| crystal | space group | case | theory | remark | result |
|---|---|---|---|---|---|
| hydroxylated monoclinic HfO2(-111), with 2.3 terminal OH and 2.3 bridging OH per nm² | - | C atom (in C6H17HfN2O; bonded to 3 H and C; one of 2 alike) of the adsorbed product of the step O-Hf(NEtMe)3* + H2O → O-Hf(NEtMe)2(OH)* + HNEtMe (earlier: Hf(NEtMe)4 binds at O-H and loses NEtMe as HNEtMe), coverage 0.76 per nm² | HSE06 ΔSCF on r2SCAN+rVV10 geometries | not checked against measurements; the product may have lower forms | core-level C 1s binding-energy shift (relative to C bonded to 3 H and C in gaseous Hf(NEtMe)4) -0.08 eV |
| formation of acac* and Si(CH3)3* from Si(CH3)3(OC(CH3)(CHC(CH3)(O)))* on the (111) surface of iridium | - | acac: acetylacetonate | RPBE//rev-vdW-DF2 | not checked against measurements | reaction energy (each species adsorbed separately) -0.09 eV |
| hexagonal Ru | P6_3/mmc | Ni_Ru at the prismatic ⟨a⟩ edge dislocation, b = 1/3⟨11-20⟩, ξ ∥ [0001], gliding on (1-100), periodic images of the defect 8.5 Å apart along the line | GGA-PBEsol | the same calculation in r2SCAN missed its lab check in other metals | binding energy to the dislocation (positive if they attract) 0.70 eV |
| two-atom system of uncharged P and As in free space | - | lowest-lying state found, unrestricted orbitals | scalar-relativistic r2SCAN | - | expectation value of S² (0.5 Å apart) 2.00; expectation value of S² (0.6 Å apart) 2.00; expectation value of S² (0.7 Å apart) 0.00; expectation value of S² (0.8 Å apart) 0.00; expectation value of S² (0.9 Å apart) 0.00; expectation value of S² (1 Å apart) 0.00 |
| detachment of the C(CHCH3)CHCHCHCH ring from Mo(cyclo[C(CHCH3)CHCHCHCH])* on Mo(110), with both the ring and Mo remaining adsorbed | - | - | r2SCAN+rVV10//rev-vdW-DF2 | this method puts whole depositions too far uphill | reaction energy (each species adsorbed separately) -0.01 eV |
| amorphous In-Ga-Zn oxide (In:Ga:Zn = 5:1:3) | - | O atom (bonded to 3 In and 1 Zn; 3.83 Å from the defect) at interstitial H (charge -1; as H on metal; nearest metals Zn at 1.7 Å, In at 1.8 Å, Zn at 2.6 Å, Zn at 3.1 Å and Ga at 3.2 Å) | HSE06 on r2SCAN geometries | such values missed their lab check; a learned potential made the glass; usually not the lowest form at this charge | quadrupole coupling C_Q of ¹⁷O -2.46 MHz |
| Ge | - | substitutional Ru, charge-neutral | HSE | from a small supercell, whose images affect the defect strongly | on-site force constant of Ru (in any direction) 16.8 eV/Å² |
| a-GaZnO (Ga:Zn = 1:1) | - | Ga atom (neighbours O at 1.78, 1.84 and 1.87 Å; nearest metal Zn at 2.71 Å; 1.93 Å from the defect) with the most spin in its sphere at an O vacancy holding two H (charge +1; as H2; the missing O was bonded to 2 Ga and 2 Zn; nearest metals Ga at 1.9 Å, Zn at 2.4 Å, Zn at 3.0 Å, Zn at 3.0 Å and Ga at 3.1 Å) | HSE06 on r2SCAN geometries | a learned potential made the glass; this form is never the stable one in HSE06 | net s spin on the atom (in its PAW sphere) 0.073 electrons; net p spin on the atom (in its PAW sphere) 0.084 electrons; net d spin on the atom (in its PAW sphere) 0.016 electrons |